Simulation summary

HSE06 hybrid DFT run on orthorhombic TiPS (Immm) finished: average DOS within approximately ±0.2 eV of the Fermi level = 0.123 states/eV per atom
DFT (PBEsol) run on orthorhombic V₆AlZn (Amm2), on the lattice of V6AlSn finished: average DOS within approximately ±0.2 eV of the Fermi level = 1.004 states/eV per atom
r2SCAN meta-GGA run on rhombohedral VSn (R-3m), on the lattice of SiSn finished: average DOS within approximately ±0.2 eV of the Fermi level = 0.969 states/eV per atom, spin polarisation in the vicinity of the Fermi level = 16.78 %, maximum local spin moment = 2.974 Bohr magnetons
r2SCAN meta-GGA run on rhombohedral GaSb₃STe₅ (R3m), at 2 GPa finished: average DOS within approximately ±0.2 eV of the Fermi level = 0.120 states/eV per atom
AM05 run on hexagonal Ti₄GaC₂Se (P-6m2) finished: average DOS within approximately ±0.2 eV of the Fermi level = 0.264 states/eV per atom
r²SCAN+rVV10 run on Ti2Co2Cu (Immm), on the lattice of Ti2Co2Al finished: average DOS within approximately ±0.2 eV of the Fermi level = 1.023 states/eV per atom
DFT (PBEsol) run on tetragonal HfNb₂N (P4/nmm) (remark: doubtful: the average over energy may be far from the value at the Fermi level itself, and can even change the other way) finished: average DOS within approximately ±0.2 eV of the Fermi level = 0.790 states/eV per atom
r²SCAN+D3(BJ) run on CaCu4In (F-43m), +0.75% uniaxial strain along [001] finished: average DOS within approximately ±0.2 eV of the Fermi level = 0.443 states/eV per atom
TPSS run on orthorhombic NiGe (Pmmn) finished: average DOS within approximately ±0.2 eV of the Fermi level = 0.322 states/eV per atom, average v_F = 5.956 10⁵ m/s
WC run on orthorhombic Ir₂AgZn₄ (Cmmm) finished: average DOS within approximately ±0.2 eV of the Fermi level = 0.266 states/eV per atom
r²SCAN+rVV10 run on monoclinic CrFe₂I₆ (C2/m) finished: average DOS within approximately ±0.2 eV of the Fermi level = 0.365 states/eV per atom, spin polarisation in the vicinity of the Fermi level = 50.15 %, maximum local spin moment = 3.729 Bohr magnetons
SCAN run on rhombohedral ordered Ge₀.₂₅Si₀.₇₅ (R-3), +1% uniaxial strain along [0001] finished: average DOS within approximately ±0.2 eV of the Fermi level = 0.059 states/eV per atom
r2SCAN meta-GGA run on SrPb2Bi (P4/mmm), +1.6% biaxial strain in the (110) plane (remark: doubtful) finished: average DOS within approximately ±0.2 eV of the Fermi level = 0.568 states/eV per atom
HSE06 hybrid DFT run on monoclinic Ta₅Pt (C2/m), -0.75% biaxial strain in the (100) plane finished: average DOS within approximately ±0.2 eV of the Fermi level = 0.484 states/eV per atom, strain energy = 1.977 meV atom⁻¹, mean in-plane stress σ_∥ (positive = tensile) = -2.442 GPa
LDA (VWN) run on tetragonal Ti₄N₅ (I4/m) finished: average DOS within approximately ±0.2 eV of the Fermi level = 0.232 states/eV per atom
r2SCAN meta-GGA run on tetragonal FePd₂Cu (P4/mmm), +1.5% uniaxial strain along [001] finished: average DOS within approximately ±0.2 eV of the Fermi level = 0.561 states/eV per atom, average v_F = 5.225 10⁵ m/s, spin polarisation in the vicinity of the Fermi level = -53.68 %, maximum local spin moment = 3.352 Bohr magnetons
HISS run on Ca2RhCuGa (Imm2), at 1.5 GPa finished: average DOS within approximately ±0.2 eV of the Fermi level = 0.353 states/eV per atom
r²SCAN+SOC run on In4SSe (C2/m) finished: average DOS within approximately ±0.2 eV of the Fermi level = 0.282 states/eV per atom
DFT (PBEsol) run on cubic WTa (Fd-3m) finished: average DOS within approximately ±0.2 eV of the Fermi level = 0.698 states/eV per atom, polarization-averaged intraband plasma energy = 8.064 eV, mean ρ_0 × λ over crystal directions = 6.303 10⁻¹⁶ Ω m²
LAK run on rhombohedral Ti₂GeN (R-3m) finished: average DOS within approximately ±0.2 eV of the Fermi level = 0.634 states/eV per atom, average v_F = 4.118 10⁵ m/s
DFT (PBEsol) run on monoclinic TiNbMoN₃ (Cm) finished: average DOS within approximately ±0.2 eV of the Fermi level = 0.198 states/eV per atom, Voigt–Reuss–Hill shear modulus = 230.8 GPa, E_Hill = 563.8 GPa, polarization-averaged intraband plasma energy = 1.756 eV, mean ρ_0 × λ over crystal directions = 45.10 10⁻¹⁶ Ω m², ν (Hill average) = 0.222
DFT-LDA run on VWPt6 (P-6m2) finished: average DOS within approximately ±0.2 eV of the Fermi level = 0.687 states/eV per atom
DFT (PBEsol) run on CuAgZn2 (Fm-3m) finished: average DOS within approximately ±0.2 eV of the Fermi level = 0.241 states/eV per atom, average v_F = 13.94 10⁵ m/s, Voigt–Reuss–Hill shear modulus = 24.20 GPa, E_Hill = 68.19 GPa, c11 = 128.5 GPa, c12 = 123.0 GPa
HSE06 hybrid DFT run on cubic Ag₃Zn (Pm-3m) (remark: doubtful: the k-mesh, or the interpolation on it, may be too coarse) finished: average DOS within approximately ±0.2 eV of the Fermi level = 0.276 states/eV per atom, average v_F = 11.83 10⁵ m/s